Computed values

Within PBEsol+D3(BJ), a (110) film of BaCl2 (about 10 Å thick, with Sr for the outermost Ba) is found to have an ionization potential of 6.40 eV.
Within r2SCAN, the (100) surface of CsCrCl3 in C2/m (12.4 Å film) (remark: not the ground state) is found to have an ionization potential of 3.57 eV.
Within PBEsol, the (11-20) surface of CdHgS2 in P3m1 (8.3 Å film) is found to have an ionization potential of 5.91 eV.
A nanosheet of In$_{2}$TeSe in P3m1 (N = 2 layers) was studied in r2SCAN+D3(BJ), where its ionization potential equals 5.43 eV.
the (11$\bar{2}$0) delafossite AuAlO$_{2}$ surface in R$\bar{3}$m (8.7 Å thin film) was studied in PBEsol, where its ionization potential equals 4.64 eV.
A sheet of Cd2SbPO6 was studied in HSE06 (remark: doubtful), where its ionization potential equals 7.30 eV.
Within LAK, the (110) surface of chalcopyrite BeSiAs2 in I-42d (3.8 Å film) is found to have an ionization potential of 5.88 eV.
the (100) sodium lanthanum titanate surface in I$\bar{4}$2m (10.9 Å thin film) was studied in PBE, where its ionization potential equals 6.28 eV.
The (111) surface of cubic Ag2O in Pn-3m (5.4 Å film) was studied in PBEsol, where its ionization potential equals 5.40 eV.
Within LDA, the (11-20) surface of Ga2AlP3 in P3m1 (3.8 Å film) is found to have an ionization potential of 5.87 eV.
Within HSE06@PBE, the (110) SnSiO$_{4}$ surface in I4$_{1}$/amd (4.6 Å thin film) is found to have an ionization potential of 9.15 eV.
the (110) double perovskite BYNO surface (12.0 Å thin film) was studied in HSE06@PBE, where its ionization potential equals 6.38 eV.
the (110) GaAlP$_{2}$ surface in I$\bar{4}$2d (5.8 Å thin film) was studied in HSE06@PBE, where its ionization potential equals 6.01 eV.
Within rVV10, the (010) cotunnite lead fluoride surface (7.8 Å thin film) is found to have an ionization potential of 6.87 eV.
A sheet of BiSbSeTe2 in P21/m (2 layers) was studied in rev-vdW-DF2, where its ionization potential equals 5.01 eV.
Within HSE06, the (001) germanium surface (H-capped slab of thickness 14.4 Å) is found to have an ionization potential of 4.89 eV.